Calculations on the reaction CH3CH2OH* + Br* → CH3CH2O* + HBr* on Mo(110) with r²SCAN+rVV10//rev-vdW-DF2 (remark: the same calculation in rev-vdW-DF2 missed its lab check) yield an E_act vs. separately adsorbed reactants of 1.42 eV. Calculations on the gas-phase reaction SiHCl3 + NH3 → SiHCl2(NH2) + HCl with ωB97M(2)//PBE0-D3(BJ) (remark: not checked against measurements; the barrier from the reactants' complex may be much higher) yield a one-step activation enthalpy at 298 K relative to the separated reactants of 56.7 kJ/mol. With HSE06+rVV10 on r²SCAN+rVV10 geometries, we obtain for Nb adatom on free-standing graphene with a divacancy having 4 edge C atoms substituted by O (remark: not checked against measurements; leaving the opening costs more; a lower state that displaces an atom of the sheet isn't counted) an energy barrier for passing through the monolayer from its lowest-energy site of 1.28 eV. Calculations on a Nb atom (in Cl3Nb; bonded to 3 Cl, and to 2 Ru and 2 Al of the surface) of reacted NbCl5 (split into Cl3Nb (on Al and Ru) and 2 × Cl (on Al and Ru)) on clean (110)-oriented RuAl surface (adsorbate coverage of 1.00 per nm²) with r²SCAN ΔSCF on r²SCAN+rVV10 geometries (remark: not checked against measurements; other products may be lower; less sure for a transition metal in a compound) yield a Nb 3d5/2 BE shift from Nb with 5 bonded Cl neighbors in NbCl5 vapor (WF of the adsorbate-free surface added) of -5.44 eV, an initial-state contribution to ΔCEBE(Nb 3d5/2) w.r.t. Nb bonded to 5 Cl in an isolated NbCl5 molecule, with the work function φ of the adsorbate-free slab added of -2.38 eV and a core-hole relaxation component of the niobium 3d5/2 binding energy shift relative to Nb bonded to 5 Cl in an isolated NbCl5 molecule, vacuum-aligned by adding the work function of the adsorbate-free slab of -3.06 eV. With HSE06, we obtain for a N dopant on an O site (N_O) in monoclinic HfZrO4 (hafnium zirconate) (space group Pc) (polar orthorhombic phase, Hf and Zr in alternate (001) planes, charge +2, spin 1/2, on the O site with 2 Hf and 1 Zr at a mean 2.11 Å, about C1 symmetry, nucleus: O with 2 Zr at 2.05 to 2.16 Å and 1 Hf at 2.10 Å, 2.57 Å from the atom with the most spin) a p contribution to the site's PAW-sphere spin magnetisation of 0.027 electrons. With r²SCAN+rVV10, we obtain for Ca-Zr co-doped wurtzite AlN with 16.7% Ca and 16.7% Zr on the cation sites ((0001) film, +2% biaxial strain, one Al32Ca8Zr8N48 SQS) an average Z*_Born(N) for directions perpendicular to c of -2.75 e and a mean Z*zz of N (z ∥ c) of -2.91 e. With r²SCAN ΔSCF on r²SCAN+rVV10 geometries, we obtain for a C atom (in CHCl2HfO2; bonded to H and 2 O) of the adsorbed product of the step O-HfCl3* + HCOOH → O-HfCl2(O2CH)* + HCl (earlier: HfCl4 binds at O-H and loses Cl as HCl) on (101)-oriented α-cristobalite SiO2 with a single-silanol surface concentration of 4.9 × 10¹⁴ cm⁻² (adsorbate coverage of 0.61 per nm²) (remark: not checked against measurements; the product may have lower forms; less sure, as electrons probably drifted into a level that the hole pulls down) a C 1s XPS peak shift on the binding-energy scale (zero at C bonded to H and 2 O in gas-phase HCOOH) of -0.62 eV and a final-state (screening) part of the C 1s shift (relative to C bonded to H and 2 O in gaseous HCOOH) of -1.50 eV. With r2SCAN, we obtain for an O atom (bonded to 2 In and 2 Ga; to 2 In and 1 Ga without the defect; 3.34 Å from the defect) at interstitial H (charge -1; as a hydroxyl; nearest metals Ga at 2.7 Å, In at 2.7 Å, In at 2.8 Å, In at 2.9 Å and In at 3.1 Å) in a-In–Ga–Zn–O with cation ratio In:Ga:Zn = 2:2:1 (remark: such values missed their lab check; a learned potential made the glass; metals trap two of the electrons, and in HSE06 such forms are almost never as stable as charge +1) a C_Q (e²qQ/h) of ¹⁷O of 3.53 MHz and an asymmetry parameter of the nuclear quadrupole interaction of 0.41. With r2SCAN, we obtain for interstitial O in amorphous In-Ga-Zn oxide (In:Ga:Zn = 3:1:2) (at a site where it rests at charge 0 as a peroxide ion, with O bonded to Ga at 1.86 Å, In at 2.27 Å, and O bonded to Zn at 2.02 Å, In at 2.32 Å) (remark: a learned potential made the glass; not checked against measurements, and a related check on crystals missed; a single hole may be bound too weakly; one site in one model) an effective correlation energy U of -0.51 eV. Calculations on the (110) APB with an in-plane rigid-body translation in cubic InP (indium monophosphide) (space group F-43m) (after shear displacement parallel to the boundary plane, starting from the ideal structure) with r2SCAN yield an expansion normal to the fault plane of 0.382 Å. Calculations on an O atom (bonded to 3 In and 1 Zn; 2.94 Å from the defect) at interstitial H (charge +1; as a hydroxyl; nearest metals Ga at 2.3 Å, Zn at 2.5 Å, Zn at 2.5 Å, In at 2.6 Å and Zn at 2.7 Å) in amorphous InGaZnO4 with r2SCAN (remark: not checked against measurements; a learned potential made the glass; without the cell's charged background, about 0.2 eV higher per unit of positive charge; with the core hole its sign may differ) yield an initial-state O 1s core-level binding energy shift relative to the O average in the defect-free film of -0.05 eV and an initial-state chemical shift of the O 1s XPS binding energy from the same atom's defect-free value of 0.27 eV. With PBEsol + Boltzmann transport with a constant mean free path, we obtain for Heusler Ag2InLi (space group Fm-3m) (relaxed using the r2SCAN functional) (remark: the same calculation in r2SCAN missed its lab check) an apparent charge-carrier density from the modulus of the mean Hall constant at 295 K of 9.78 ×10²² cm⁻³ and a μ_Hall/ℓ (T = 295 K, MFP ℓ in nm) of 0.669 cm²/(V s).